Simulation summary

At the PET-OMat-S (machine-learned potential) level, Ru5NiAl6 (P4/mmm) shows a Hill-averaged shear modulus GH of 96.19 GPa, a polycrystalline Young's modulus (Hill) of 246.2 GPa, a C11 of 276.4 GPa, a C12 of 142.6 GPa, a C13 of 137.2 GPa and a C33 of 290.7 GPa.
According to GGA-PBEsol, Bi2InTe3SeCl (Cm) has a Hill-averaged shear modulus GH of 11.81 GPa, a polycrystalline Young's modulus (Hill) of 30.47 GPa, a highest Γ-point phonon frequency of the simulation cell of 180.3 1/cm, a polycrystalline Poisson's ratio ν (Hill average) of 0.290, a vL (polycrystal) of 2.377 km s⁻¹ and a transverse sound velocity vt of the polycrystalline aggregate of 1.292 km s⁻¹.
According to SevenNet-l3i5 (machine-learned potential), orthorhombic TiNbRu4Al2 (Pmm2) has a Hill-averaged shear modulus GH of 38.47 GPa, a polycrystalline Young's modulus (Hill) of 108.3 GPa, a polycrystalline Poisson's ratio ν (Hill average) of 0.408, a vL (polycrystal) of 5.450 km s⁻¹, a transverse sound velocity vt of the polycrystalline aggregate of 2.148 km s⁻¹ and a Debye temperature ΘD from the average sound velocity of 294.4 K.
According to PET-OMat-S (machine-learned potential), cubic MgZrRuRh (F-43m) has a Hill-averaged shear modulus GH of 63.06 GPa, a polycrystalline Young's modulus (Hill) of 165.5 GPa, a C11 of 226.3 GPa, a C12 of 107.0 GPa, a C44 of 65.42 GPa and a polycrystalline Poisson's ratio ν (Hill average) of 0.312.